KNa2TaNb2O9 in No. 6 by GGA-PBEsol -> excess enthalpy over a mechanical mixture of Amm2 K3TaNb2O9 and Amm2 Na3TaNb2O9 0.585 meV/atom